First-principles data

w-AlN, Li atom occupying an Al lattice site, charge +1, spin 3/2, about C3v symmetry, nucleus: Al with 4 N at 1.87 to 1.92 Å, 1.92 Å from the atom with the most spin, mean of 3 alike by DD-PBE0 on HSE06 geometries → quadrupole coupling eQVzz/h of ²⁷Al 6.62 MHz, net spin on the atom (in its Voronoi cell) 0.001 electrons
α-Al2O3 [R-3c], Co on Al's site, charge +1, spin 1/2, about C3 symmetry, nucleus: Al with 6 O at 1.84 to 2.04 Å, 3.57 Å from the atom with the most spin, mean of 3 alike by r2SCAN on HSE06 geometries → quadrupole coupling eQVzz/h of ²⁷Al 3.25 MHz, net spin on the atom (in its Voronoi cell) 0.001 electrons